ordered CdHf$_{0.5}$Ti$_{0.5}$O$_{3}$ [R3] by DFT-PBE -> formation energy per atom -2.36 eV per atom
Sc2TaCu2P4 [P-3m1] by DFT-r2SCAN -> formation energy per atom -0.96 eV per atom